KNaGa2O4 [P-1]
functional: DFT-PBEsol
electron effective mass: 0.30 m0

Sr2HfPbO6 [Fm-3m]
functional: DFT-r2SCAN
remark: doubtful
electron effective mass: 0.35 m0

TiO2 [P3221], +2.4% biaxial strain in the (0001) plane
functional: DFT-r2SCAN
electron effective mass: 1.19 m0
measured: unstrained TiO2 (anatase, I41/amd): electron mass = 1 m_e (smallest effective mass, slightly oxygen-deficient)

B2 CsI, at 2 GPa
functional: PBEsol+D3(BJ)
electron effective mass: 0.42 m0
measured: CsI (CsCl type, Pm-3m) at ambient pressure: electron mass = 0.96 m_e (polaron mass)